At the r²SCAN+D3(BJ)+SOC level, a neutral missing germanium atom in ZrLaGe (P4/nmm) (24-atom simulation cell) shows a DOS within ~0.4 eV of EF of 1.125 states/eV per atom. At the PET-MAD-S 1.6 (machine-learned potential) level, Rh substituting for Au in Nb3Au (Pm-3n) (1 in 8) shows a substitutional energy of -0.75 eV. According to HISS, the (101) surface of RhPt4Al5 (P4/m) (5.6 Å film) has a workfunction of 4.55 eV. According to LAK, a neutral missing titanium atom (site 1 of 2) in NbTi4ZrN6 (P2/m) (supercell size: 24 atoms, reference: pure elements) (remark: doubtful: it includes the strain energy of another functional's geometry) has a formation energy of 1.74 eV. At the SevenNet-0 (machine-learned potential) level, La3Co2Ge4 (C2/m) shows a heat of formation of -0.72 eV per atom. According to SCAN+rVV10, an indium substitutional on germanium in Mg2Ge2PAs3 (C2) (1/8 substitution) has a calculated largest energy gap near the Fermi level of 1.221 eV and a calculated E_gap (HOMO-LUMO) of 0.000 eV. According to vdW-DF, the In2Ca (11-20) surface (P6_3/mmc) (d_slab = 7.3 Å) (remark: doubtful: the cells may differ in a second way, such as a distortion that only some of them made, so their differences needn't come from the stated change) has a DOS within ~0.2 eV of EF of 0.561 states/eV per atom. According to r²SCAN+D3(BJ)-ATM, the Sn4Au2Pd (110) surface (C2/m) (d_slab = 3.9 Å) (remark: doubtful: it includes the strain energy of another functional's geometry) has a surface energy γ of 0.84 J/m2. At the vdW-DF-cx level, a (11-20) surface slab of GaZnTi (ca. 8 Å thick, outermost gallium exchanged for lead) shows a workfunction of 4.38 eV. According to r2SCAN, ordered Si0.5Ge0.5 (C2/m) has a calculated band gap Eg of 0.73 eV. Measurements on Si0.5Ge0.5 (alloy, amorphous) find an optical gap of 1.45 eV (film, hydrogenated a-Si,Ge:H, about 50 at.% Ge, glow discharge, Tauc plot). At the HSE06 level, ZnNa2PH (P2_1/m) shows a calculated band gap Eg of 2.21 eV. According to LDA, the (100) surface of Co4Pd3 (Immm) (6.5 Å film) (remark: doubtful: it includes the strain energy of another functional's geometry) has a surface energy γ of 2.66 J/m2. According to r²SCAN+rVV10, the NiVLaP2 (100) surface (I-4m2) (d_slab = 5.7 Å) (remark: doubtful: it includes the strain energy of another functional's geometry) has a surface energy γ of 1.82 J/m2. At the r2SCAN level, PbCs2GeSb2 (Cm) shows a volume of 40.2 Å^3/atom. At the HSEsol level, an isolated sheet of ordered MgBr0.5I1.5 (Pm) (1L) shows a calculated band gap Eg of 4.58 eV. At the HISS level, the SrLiP (11-20) surface (P-6m2) (d_slab = 8.5 Å) shows a valence band maximum below the vacuum level of 3.28 eV.